Au6In (space group R-3)
functional: HSE06
electronic density of states near the Fermi level (within about 0.2 eV): 0.252 states/eV per atom

CuTi4Al5 (space group P4/mmm, No. 123), +1.5% shear deformation between [001] and [110]
functional: PBEsol
electronic density of states near the Fermi level (within about 0.2 eV): 0.742 states/eV per atom
strain energy: 1.262 meV atom⁻¹
shear stress: 1.774 GPa

Au2AgCu2Sn2 (space group C2/m, No. 12)
functional: HSE06
remark: doubtful
electronic density of states near the Fermi level (within about 0.2 eV): 0.259 states/eV per atom

V3Pt5 (space group P4/mmm, No. 123)
functional: PBEsol+SOC
electronic density of states near the Fermi level (within about 0.2 eV): 0.791 states/eV per atom

CrGeO3 (space group Pmma, No. 51), ISPIN = 1
functional: LDA
electronic density of states near the Fermi level (within about 0.2 eV): 0.435 states/eV per atom
energy relative to the FM-initialized state: -510.6 meV per Cr atom

Pt2Ag (space group I4/mmm, No. 139)
functional: vdW-DF-cx
electronic density of states near the Fermi level (within about 0.2 eV): 1.154 states/eV per atom
average band velocity magnitude at E_F: 3.361 10⁵ m/s

LaCoAl6 (space group P4/mmm, No. 123)
functional: LDA
electronic density of states near the Fermi level (within about 0.2 eV): 0.418 states/eV per atom

La2Pd4Pt2Al (space group C2/m, No. 12), uniaxial strain ε = +3.6% along [001]
functional: r2SCAN
electronic density of states near the Fermi level (within about 0.2 eV): 0.364 states/eV per atom
strain energy: 7.628 meV atom⁻¹
stress along the uniaxial loading direction (positive for tension): 3.617 GPa

Ti6RuBi (space group Pm-3, No. 200), at 6 gigapascals
functional: PBEsol+SOC
remark: doubtful: the average over energy may be far from the value at the Fermi level itself, and can even change the other way
electronic density of states near the Fermi level (within about 0.2 eV): 1.328 states/eV per atom

VPt3 (space group P63/mmc), spins ferromagnetic
functional: r2SCAN+rVV10
electronic density of states near the Fermi level (within about 0.2 eV): 0.867 states/eV per atom
degree of spin polarisation around E_F: 49.74 %
highest spin magnetic moment among all atomic sites: 1.192 μ_B
lab value: VPt3 (phase not stated): ordered moment = 1 μB (for V, 1.7 K, atomically ordered)

InAl3N3Sb (space group P3m1, No. 156)
functional: rMS-RPBEl
electronic density of states near the Fermi level (within about 0.2 eV): 0.133 states/eV per atom

La2Mo2C3 (space group C2/m, No. 12)
functional: LDA
electronic density of states near the Fermi level (within about 0.2 eV): 0.400 states/eV per atom

Pt4Cu3Ag2 (space group Imm2, No. 44), in the unit cell of Rh4Cu3Ag2
functional: PBEsol
electronic density of states near the Fermi level (within about 0.2 eV): 0.702 states/eV per atom

Mo2Co5Ir (space group Amm2, No. 38)
functional: r2SCAN
electronic density of states near the Fermi level (within about 0.2 eV): 0.608 states/eV per atom
degree of spin polarisation around E_F: 18.60 %
highest spin magnetic moment among all atomic sites: 1.128 μ_B

NiPd2 (space group C2/m, No. 12), at 16 gigapascals
functional: WC
electronic density of states near the Fermi level (within about 0.2 eV): 1.503 states/eV per atom
degree of spin polarisation around E_F: -61.93 %
highest spin magnetic moment among all atomic sites: 0.822 μ_B

Ni2CuSn (space group Fm-3m), +1% uniaxial strain along [110]
functional: rev-vdW-DF2
electronic density of states near the Fermi level (within about 0.2 eV): 0.536 states/eV per atom
average band velocity magnitude at E_F: 6.262 10⁵ m/s

AgCO3 (space group R-3c, No. 167), (0001) plane strained biaxially by +3%, remaining dimensions unchanged
functional: OFR2
electronic density of states near the Fermi level (within about 0.2 eV): 0.502 states/eV per atom
strain energy: 12.62 meV atom⁻¹
half-trace of the in-plane stress tensor (compression negative): 5.914 GPa

Mn2W3Sn (space group Cmmm)
functional: PBEsol+SOC
remark: doubtful: the result may owe much to the strain of another method's geometry
electronic density of states near the Fermi level (within about 0.2 eV): 0.839 states/eV per atom
highest spin magnetic moment among all atomic sites: 1.429 μ_B
maximum on-site orbital magnetic moment (absolute value): 0.026 μ_B

Ti3Sn (space group Pm-3m, No. 221), +1.2% biaxial strain parallel to (110)
functional: WC
electronic density of states near the Fermi level (within about 0.2 eV): 1.514 states/eV per atom
average band velocity magnitude at E_F: 1.800 10⁵ m/s

Na4Si3Ge (space group Pmm2, No. 25), -0.5% biaxial strain parallel to (010)
functional: WC
electronic density of states near the Fermi level (within about 0.2 eV): 0.260 states/eV per atom

HfTiNbSn (space group P4mm, No. 99), (001) plane strained biaxially by +1.6%, remaining dimensions unchanged
functional: PBEsol
electronic density of states near the Fermi level (within about 0.2 eV): 0.730 states/eV per atom
average band velocity magnitude at E_F: 3.538 10⁵ m/s
strain energy: 7.875 meV atom⁻¹
half-trace of the in-plane stress tensor (compression negative): 4.400 GPa

Mn2Fe5Al (space group I4/mmm)
functional: HSE06
remark: doubtful: the cell isn't fully relaxed
electronic density of states near the Fermi level (within about 0.2 eV): 0.329 states/eV per atom
degree of spin polarisation around E_F: -28.28 %
highest spin magnetic moment among all atomic sites: 3.747 μ_B

PtCo4Ni3 (space group Pmm2, No. 25), +1% biaxial strain parallel to (010)
functional: r2SCAN
electronic density of states near the Fermi level (within about 0.2 eV): 0.984 states/eV per atom
degree of spin polarisation around E_F: -71.68 %
highest spin magnetic moment among all atomic sites: 1.979 μ_B

Sn6Si3C (space group I-4m2, No. 119), at 1 gigapascals
functional: LDA
remark: doubtful
electronic density of states near the Fermi level (within about 0.2 eV): 0.191 states/eV per atom

SrCaMg2Zn2Ge4 (space group C222, No. 21), uniaxial strain ε = -1% along [001]
functional: r2SCAN
remark: doubtful
electronic density of states near the Fermi level (within about 0.2 eV): 0.259 states/eV per atom

Hf6CSb (space group R-3)
functional: SCAN+rVV10
electronic density of states near the Fermi level (within about 0.2 eV): 0.439 states/eV per atom

PtTaF6 (space group C2/m, No. 12), -2.4% biaxial strain parallel to (100)
functional: r2SCAN+rVV10
electronic density of states near the Fermi level (within about 0.2 eV): 0.488 states/eV per atom

bcc Nb, -0.8% biaxial strain parallel to (110)
functional: HSE06
electronic density of states near the Fermi level (within about 0.2 eV): 1.246 states/eV per atom
average band velocity magnitude at E_F: 6.729 10⁵ m/s
strain energy: 0.507 meV atom⁻¹
half-trace of the in-plane stress tensor (compression negative): -0.929 GPa

WAgCoCu (space group F-43m)
functional: LDA
remark: doubtful
electronic density of states near the Fermi level (within about 0.2 eV): 1.057 states/eV per atom
highest spin magnetic moment among all atomic sites: 0.480 μ_B

CoWP2 (space group P63/mmc)
functional: HSE06
electronic density of states near the Fermi level (within about 0.2 eV): 0.339 states/eV per atom

Sb2Ga2Se3Te3 (space group P2/m, No. 10), +1.8% shear deformation between [010] and [100]
functional: HSE06+D3(BJ)
electronic density of states near the Fermi level (within about 0.2 eV): 0.286 states/eV per atom

RuAl3 (space group P6_3/mmc, No. 194)
functional: HSE03
electronic density of states near the Fermi level (within about 0.2 eV): 0.221 states/eV per atom